Simulation summary

Within mBEEF, a substitutional platinum impurity at the calcium site in triclinic CaGe$_{2}$O$_{5}$ (1 in 4) (remark: doubtful: it includes the strain energy of another functional's geometry) is found to have a substitution energy of 9.18 eV.
Within r2SCAN, the (100) facet of monoclinic intermetallic Sr$_{2}$InSn [No. 11] (6.2 Å film) is found to have a work function of 3.06 eV.
Within r2SCAN, a substitutional arsenic impurity at the selenium site in a sheet of ScSbSeTe$_{2}$ (1 in 4) is found to have a lattice parameter along the a axis of 4.063 Å, a b of 7.336 Å, a height difference Δz between the highest and lowest atoms of 6.881 Å, a ⟨d⟩ from the doped site to its 3 NNs of 2.765 Å and a per-atom area change ΔA/A$_{0}$ of -1.530 %.
tetragonal ZnCP$_{2}$ [No. 122] was studied in PET-OMAD-S (machine-learned potential), where its cell volume per atom equals 23.4 Å^3/atom.
The (10$\bar{1}$0) facet of rhombohedral intermetallic SrMg$_{2}$Au$_{4}$Al [No. 166] (3.9 Å film) was studied in PBEsol, where its surface energy σ equals 0.96 J/m².
tetragonal intermetallic Y$_{2}$Pt$_{2}$In [No. 127] was studied in PET-MAD-S 1.6 (machine-learned potential), where its cell volume per atom equals 22.1 Å^3/atom.
orthorhombic Sc$_{2}$Se$_{2}$Te [No. 71] was studied in PBEsol, where its calculated direct gap E$_{g}$,dir equals 1.088 eV.
hexagonal Pu$_{2}$Ir$_{3}$Rh$_{3}$B$_{4}$ (plutonium iridium rhodium boride) [No. 191] was studied in PBEsol, where its average DOS within approximately ±0.4 eV of the Fermi level equals 1.062 states/eV per atom, its spin polarisation near the Fermi level equals 74.47 % and its maximum local spin moment equals 4.827 μ_B.
monoclinic intermetallic WTa$_{4}$Nb$_{2}$ [No. 8] was studied in TM (remark: doubtful: it includes the strain energy of another functional's geometry), where its enthalpy of mixing ΔH$_{mix}$ from the C2/m end members WNb$_{6}$ and WTa$_{6}$ equals -2.203 meV atom⁻¹.
Within MACE-MPA-0 (machine-learned potential), SrZn3 [R-3m] is found to have a cell volume per atom of 23.5 Å^3/atom.
Within PBEsol, a neutral iridium vacancy defect (site 1 of 2) in hexagonal intermetallic VCrIr$_{6}$ [No. 187] (24-atom cell) is found to have an average DOS within approximately ±0.4 eV of the Fermi level of 0.698 states/eV per atom.
Within PBEsol, Hg substituting for Al (4-fold site) in BaPt2Al2 [Cmme] (1 in 12) is found to have a substitution energy of 0.85 eV.
Within PBEsol+DMFT, a substitutional titanium impurity at the gallium site in chalcopyrite copper thiogallate (10% Ti) is found to have a maximum dynamically screened moment of a d shell in the paramagnetic state of 0.993 μ_B and a largest unscreened (instantaneous) d-shell local moment of 1.545 μ_B.
Within vdW-DF-cx, the (101) facet of tetragonal CuGa$_{2}$Te$_{4}$ (copper gallium telluride) [No. 121] (5.2 Å film) (remark: doubtful) is found to have a work function of 5.10 eV.
Within r2SCAN, tetragonal Hf$_{4}$TaSb$_{4}$ (hafnium tantalum antimonide) [No. 87] is found to have a cell volume per atom of 24.3 Å^3/atom.
Al substituting for Sn (site 1 of 2) in MgPbSn2Te4 [P2/m] (1 in 8) was studied in r2SCAN, where its calculated E$_{gap}$ (HOMO-LUMO) equals 0.000 eV.
Within r2SCAN50, a neutral hydrogen vacancy defect (10-fold site) in hexagonal NaCaLuH$_{6}$ (sodium calcium lutetium hydride) [No. 174] (27-atom cell) (remark: doubtful) is found to have a calculated maximum bandgap in the neighbourhood of the Fermi energy of 3.648 eV.
Within HSE06, BSb [P42/mnm] is found to have a calculated bandgap energy of 1.15 eV.
Within r2SCAN, delafossite PdCoO$_{2}$ [No. 166] is found to have an average DOS within approximately ±0.4 eV of the Fermi level of 0.173 states/eV per atom.
monoclinic LiSr$_{2}$Fe$_{2}$N$_{3}$ (lithium strontium iron nitride) [No. 15] was studied in HSE12s, where its maximum local spin moment equals 3.030 μ_B.
Within PBEsol, the (010) facet of monoclinic AgBi$_{2}$Se$_{3}$Cl [No. 11] (4.1 Å film) is found to have an E$_{vac}$ − E$_{VBM}$ of 5.41 eV.
monoclinic Si$_{11}$C$_{3}$ [No. 8] was studied in r2SCAN, where its average DOS within approximately ±0.4 eV of the Fermi level equals 0.116 states/eV per atom.
Within PET-OMAD-S (machine-learned potential), the (111) facet of cubic intermetallic Rh$_{3}$Sn [No. 221] (11.3 Å film) is found to have a surface energy σ of 1.56 J/m².
Within r2SCAN, Bi substituting for Ge in NbGe2 [P3212] (1 in 18) is found to have a lattice parameter along the a axis of 5.027 Å, a cell length c of 6.826 Å, a ⟨d⟩ from the doped site to its 10 NNs of 2.903 Å and a relative change in volume per atom of 2.688 %.
The (10$\bar{1}$0) facet of trigonal intermetallic La$_{2}$PdAl$_{6}$ [No. 164] (15.7 Å film) was studied in TASK, where its calculated bandgap energy equals 0.00 eV.
Within r2SCAN, Si substituting for Ga in Sr3Ir4Ga4 [I-42m] (1 in 12) is found to have a lattice parameter along the a axis of 7.734 Å, a cell length c of 7.736 Å, a ⟨d⟩ from the doped site to its 4 NNs of 2.405 Å and a relative change in volume per atom of -0.631 %.
A substitutional hafnium impurity at the tin site in L12 Ni$_{3}$Sn (1 in 8) was studied in PBEsol, where its substitution energy equals -1.16 eV.
Within r2SCAN, a neutral Hf-on-Ta antisite in HfZrTa4 [F-43m] (24-atom cell) is found to have an average outward movement of the atoms coordinating the defect site of 0.076 Å and a max. displacement of host atoms of 0.109 Å.
Within N12, a film, in (110) orientation, of intermetallic TiRh$_{8}$ (about 11 Å thick ({100} on the underlying cubic axes), with Pd for the outermost Rh) is found to have an average DOS within approximately ±0.2 eV of the Fermi level of 1.130 states/eV per atom.
Within HSE06, orthorhombic AlVO$_{4}$ (aluminium orthovanadate) [No. 30] is found to have a lattice parameter along the a axis of 4.649 Å, a b of 4.334 Å and a cell length c of 5.448 Å.
The (010) facet of monoclinic La$_{3}$NPBi [No. 11] (8.6 Å film) was studied in r2SCAN+SOC, where its calculated direct gap E$_{g}$,dir equals 0.644 eV.
trigonal W$_{3}$VS$_{4}$Te$_{4}$ [No. 156] was studied in r2SCAN+D3(BJ) (remark: doubtful), where its average DOS within approximately ±0.4 eV of the Fermi level equals 0.166 states/eV per atom.